Y3AgGa3Ge2 (P-62m, #189)
functional: r2SCAN meta-GGA
elastic constant (C11): 110 GPa
elastic constant (C12): 65.9 GPa
elastic constant (C13): 58.3 GPa
elastic constant (C33): 156 GPa
elastic constant (C44): 54.5 GPa

MgCrRh2 (P4/mmm, #123)
functional: r2SCAN meta-GGA
elastic constant (C11): 222 GPa
elastic constant (C12): 139 GPa
elastic constant (C13): 113 GPa
elastic constant (C33): 219 GPa
elastic constant (C44): 104 GPa
elastic constant (C66): 106 GPa

ScCuSn (F-43m)
functional: r2SCAN meta-GGA
elastic constant (C11): 171 GPa
elastic constant (C12): 55.3 GPa
elastic constant (C44): 63.4 GPa

MgNi2AsO6 (P1)
functional: r2SCAN+U
elastic constant (C24): 5.8 GPa
elastic constant (C25): -14.4 GPa
elastic constant (C26): -6.1 GPa
elastic constant (C34): 5.3 GPa
elastic constant (C35): -3.8 GPa
elastic constant (C36): 3.3 GPa

C10H15N5O4 (P21, #4)
functional: r2SCAN+rVV10
elastic constant (C44): 15.1 GPa
elastic constant (C55): 14.3 GPa
elastic constant (C66): 7.3 GPa
elastic constant (C15): -5.4 GPa
elastic constant (C25): -4.7 GPa
elastic constant (C35): -12.3 GPa

Na3AlP2 (Ibam)
functional: r2SCAN meta-GGA
elastic constant (C11): 36.4 GPa
elastic constant (C12): 23.4 GPa
elastic constant (C13): 14.8 GPa
elastic constant (C22): 60.9 GPa
elastic constant (C23): 23.8 GPa
elastic constant (C33): 56.8 GPa

Ag2HgSnSe2S2 (Fmm2)
functional: r2SCAN+rVV10
elastic constant (C11): 70.5 GPa
elastic constant (C12): 32.8 GPa
elastic constant (C13): 46.7 GPa
elastic constant (C22): 74.2 GPa
elastic constant (C23): 49.0 GPa
elastic constant (C33): 67.9 GPa

Ba2Zn2SnAs4 (C2/m, #12)
functional: r2SCAN+rVV10
elastic constant (C46): 12.3 GPa

Y6ScMg5 (Immm, #71)
functional: r2SCAN meta-GGA
elastic constant (C44): 40.7 GPa
elastic constant (C55): 8.6 GPa
elastic constant (C66): 41.4 GPa

monoclinic CaC2-III
functional: r2SCAN meta-GGA
elastic constant (C44): 16.7 GPa
elastic constant (C55): 55.0 GPa
elastic constant (C66): 1.2 GPa
elastic constant (C15): -19.0 GPa
elastic constant (C25): 11.7 GPa
elastic constant (C35): 1.7 GPa

Fe2NbSn (Fm-3m, #225)
functional: r2SCAN meta-GGA
elastic constant (C11): 235 GPa
elastic constant (C12): 110 GPa
elastic constant (C44): 103 GPa

Mg6AgGa2 (C2/m, #12)
functional: r2SCAN meta-GGA
elastic constant (C11): 83.3 GPa
elastic constant (C12): 42.0 GPa
elastic constant (C13): 29.0 GPa
elastic constant (C22): 79.2 GPa
elastic constant (C23): 28.9 GPa
elastic constant (C33): 92.6 GPa

RuPt2 (Immm, #71)
functional: r2SCAN meta-GGA
elastic constant (C11): 455 GPa
elastic constant (C12): 219 GPa
elastic constant (C13): 163 GPa
elastic constant (C22): 376 GPa
elastic constant (C23): 202 GPa
elastic constant (C33): 421 GPa

Y2CrO6 (C2/c)
functional: r2SCAN meta-GGA
elastic constant (C11): 159 GPa
elastic constant (C12): 115 GPa
elastic constant (C13): 94.9 GPa
elastic constant (C22): 201 GPa
elastic constant (C23): 87.3 GPa
elastic constant (C33): 188 GPa

HfZr2Se4 (C2/m, #12)
functional: r2SCAN meta-GGA
elastic constant (C11): 128 GPa
elastic constant (C12): 49.9 GPa
elastic constant (C13): 51.3 GPa
elastic constant (C22): 141 GPa
elastic constant (C23): 56.5 GPa
elastic constant (C33): 140 GPa

GeH3Cl (Cmc21, #36)
functional: r2SCAN+rVV10
elastic constant (C11): 12.2 GPa
elastic constant (C12): 5.8 GPa
elastic constant (C13): 7.7 GPa
elastic constant (C22): 15.2 GPa
elastic constant (C23): 4.7 GPa
elastic constant (C33): 15.6 GPa